DFT results

Calculations on Mn3Ni3Sn2 (space group Pm) with DFT (PBE) yield a minimum first-shell coordination distance d_min of Mn of 2.470 Å and a distance from manganese to the furthest atom in its first coordination sphere of 2.962 Å.
With DFT (PBEsol), we obtain for MnFeAlAs (space group P21) a minimum first-shell coordination distance d_min of Mn of 2.362 Å and a distance from manganese to the furthest atom in its first coordination sphere of 3.013 Å.
With DFT (PBEsol), we obtain for CrMnPGe (space group Cm) (remark: doubtful) a minimum first-shell coordination distance d_min of Mn of 2.256 Å and a distance from manganese to the furthest atom in its first coordination sphere of 2.489 Å.
With DFT (PBEsol), we obtain for NaLiMn3O6 (space group C2) a minimum first-shell coordination distance d_min of Mn of 1.879 Å and a distance from manganese to the furthest atom in its first coordination sphere of 2.163 Å.
With DFT (PBE), we obtain for CaMnO2 (space group C2/m) a minimum first-shell coordination distance d_min of Mn of 2.272 Å and a distance from manganese to the furthest atom in its first coordination sphere of 2.287 Å.
With DFT (PBE), we obtain for MnFe4Ni11 (space group Cm) a minimum first-shell coordination distance d_min of Mn of 2.508 Å and a distance from manganese to the furthest atom in its first coordination sphere of 2.573 Å.
Calculations on Mn5O8 (space group C2/m) with DFT (PBEsol) (remark: doubtful: this method may have relaxed the cell to another structure than the given one) yield a minimum first-shell coordination distance d_min of Mn of 1.860 Å and a distance from manganese to the furthest atom in its first coordination sphere of 2.079 Å.